Simulation summary

MoPd (Pmma) by PBEsol+DMFT => largest persistent d-electron local moment in the paramagnet 0.144 Bohr magnetons, highest instantaneous on-site magnetic moment of the d electrons 1.794 Bohr magnetons, quasiparticle mass enhancement 1/Z 1.139
In3Ga2N4As (R3m), +2.25% uniaxial strain along [0001] by HSE => cell volume per atom 16.1 Å³/atom
SnZnSeTe (Pm) by rVV10 => cell volume per atom 30.8 Å³/atom
MgAg3B (P6_3/mmc) by PET-OMAD-S (machine-learned potential) => softest optical mode frequency at q = 0 (negative if unstable) -305.6 cm⁻¹
NaBaSF (P4/nmm), +3.6% [001] uniaxial strain by r2SCAN+D3(BJ) => softest optical mode frequency at q = 0 (negative if unstable) 73.15 cm⁻¹, average electronic part of the relative permittivity 3.442, mean long-wavelength refractive index 1.855, birefringence n∥ − n⊥ relative to the optic axis -0.062
HfNbSi2C4 (P3m1), (0001) biaxial strain, ε = -1.5% by r²SCAN => a-axis length 3.223 Å, c-axis lattice parameter 11.04 Å, density ρ 6.280 g/cc, mean nearest-neighbour (NN) spacing 1.966 Å, d_min(C–first shell) 1.879 Å, longest C–neighbour distance in the first coordination sphere 2.079 Å
Pd3Pt5In4 (P-1) by GGA-PBEsol => formation energy -0.47 eV per atom
MgCu2HfTe4 (I-42m), (001) biaxial strain, ε = -1% by PET-OMAD-S (machine-learned potential) => cell volume per atom 29.1 Å³/atom
Mg7Ga (Fm-3m) by SOGGA => cell volume per atom 21.4 Å³/atom
Na2MgSiTe4 (I-42m) by TASK => computed minimum direct energy gap 1.998 eV
Zr3CdC (Pm-3m) by GGA-PBEsol => cell volume per atom 18.5 Å³/atom
FrLiHgS2 (I-4m2) by PET-MAD-S 1.6+D3(BJ) (machine-learned potential) => cell volume per atom 26.8 Å³/atom
Pb5SSe3Te (R3m) by GGA-PBEsol => cell volume per atom 28.8 Å³/atom
CaClI (C2/m) by rVV10 => cell volume per atom 34.0 Å³/atom
Ag2ZnO2 (Ibam) by evGW0@r2SCAN => computed minimum direct energy gap 1.936 eV
Ca2MgPd2 (Immm), (001) biaxial strain, ε = +0.8% by HSEsol => computed VBM–CBM gap 0.00 eV
SrCaAuBi (F-43m) by r²SCAN => cell volume per atom 29.5 Å³/atom
Pt3Au2Cu (P-3m1), -0.5% [1-100] uniaxial strain by SevenNet-l3i5 (machine-learned potential) => softest optical mode frequency at q = 0 (negative if unstable) 21.84 cm⁻¹
zinc-blende InSb (F-43m) by r²SCAN => a-axis length 6.557 Å, density ρ 5.574 g/cc, mean nearest-neighbour (NN) spacing 2.839 Å, mean interatomic distance between indium and its 4 nearest neighbouring atoms 2.839 Å; vs observed: a = 6.48 Å (cubic), density 5.77 g/cm³ (cubic -43m)
Sn3SiCGe3 (Amm2) by GGA-PBEsol => computed VBM–CBM gap 0.00 eV
MgSi2 (R-3m) by GGA-PBEsol (remark: without LO-TO splitting) => highest optical phonon frequency at Γ 440 cm⁻¹
HgZnCdSe3 (Cc), +2% [010] uniaxial strain by Stillinger-Weber (force field) => cell volume per atom 26.3 Å³/atom
LuScV2O8 (I-4m2) by CHGNet 0.3.0 (machine-learned potential) => C44 24.44 GPa, isotropic Poisson ratio (VRH) 0.377, longitudinal wave velocity of the polycrystalline aggregate 6.094 km s⁻¹, shear sound speed (polycrystalline) 2.707 km s⁻¹, Debye temperature (elastic) 390.3 K
GaAlB2As4 (Cm) by GGA-PBEsol => longitudinal wave velocity of the polycrystalline aggregate 6.130 km s⁻¹, shear sound speed (polycrystalline) 3.667 km s⁻¹, Debye temperature (elastic) 463.2 K